First-principles data

NiSn (P63/mmc), (10-10) surface, 13.6 Å film by vdW-DF2 (remark: doubtful: it includes the strain energy of another functional's geometry) => specific surface energy 0.9 J/m²
Sr₂Ru₃O₈ (C2/m, #12), (110) facet, slab thickness = 10.8 Å by hybrid DFT (HSE06) (remark: doubtful: it includes the strain energy of another functional's geometry) => specific surface energy 0.9 J/m²
Ag₃SF₂ (Immm, #71), (010) facet, slab thickness = 7.3 Å by optB88-vdW (remark: doubtful: it includes the strain energy of another functional's geometry) => specific surface energy 0.5 J/m²
Ti₄C₃Bi (R3̄m, #166), (112̄0) facet, slab thickness = 4.7 Å by hybrid DFT (HSE06) (remark: doubtful: it includes the strain energy of another functional's geometry) => specific surface energy 2.5 J/m²